Computed values

[GW (G₀W₀@r2SCAN)] HP-Bi2O3, +1.6% biaxial (0001) strain at constant perpendicular cell length: computed band gap = 2.48 eV [measured: unstrained Bi2O3 (α, monoclinic, P21/c): band gap = 2.8 eV]
[PET-OMAD-S (machine-learned potential)] rhombohedral Ag2ScNaCl6 [R3, no. 146], (0001)-plane biaxial strain: +1.5%: volume = 23.5 Å³/atom
[rev-vdW-DF2] monoclinic Al3CuLa2 [Cm, no. 8]: volume = 22.9 Å³/atom
[vdW-DF-C09] hcp In: lowest optical phonon at the zone centre (negative if imaginary) = 29.44 cm⁻¹
[PET-OMat-S (machine-learned potential)] tetragonal Zn2AcPAs4 [I-42m, no. 121]: elastic constant C11 = 78.46 GPa, elastic constant C12 = 79.30 GPa, elastic constant C13 = 40.71 GPa, elastic constant C33 = 54.73 GPa, elastic constant C44 = 27.23 GPa, highest zone-centre vibration of the computed cell = 377.6 cm⁻¹
[DFT (PBEsol)] LaY3Fe4C4 [I4mm]: elastic constant C33 = 110.4 GPa, elastic constant C44 = 31.28 GPa, Poisson's ratio (Hill average) = 0.273, longitudinal speed of sound in a polycrystal = 5.123 km/s, transverse speed of sound in a polycrystal = 2.862 km/s, elastic Debye temperature = 385.5 K
[HSE06+BSE] tetragonal MgNaBN2 [I-4m2, no. 119]: binding energy of the lowest direct exciton = 1.156 eV, energy of the lowest bright exciton = 3.402 eV, refractive index at 589 nm with excitons = 1.893
[DFT (PBEsol)] tetragonal ZnCo4 [I4/m, no. 87]: transverse speed of sound in a polycrystal = 3.061 km/s, elastic Debye temperature = 461.3 K